| Formula | Symmetry | Case | Functional | Remark | Result |
|---|---|---|---|---|---|
| SrBa2PbTe4 | #10 | - | PBEsol | - | hole mass (harmonic mean over directions) 0.533 m_e; shear modulus (Hill average) 19.30 GPa; Young's modulus (Hill average) 49.05 GPa; Poisson's ratio (Hill average) 0.271; longitudinal speed of sound in a polycrystal 3.239 km/s |
| AgNCO | #11 | pressurized to 1.5 GPa | GLLB-SC | doubtful | hole mass (harmonic mean over directions) 1.656 m_e |
| In2SeS | #160 | - | LDA | - | hole mass (harmonic mean over directions) 0.128 m_e |
| NaSrPbNbO6 | #216 | - | BEEF-vdW | doubtful | hole mass (harmonic mean over directions) 1.601 m_e |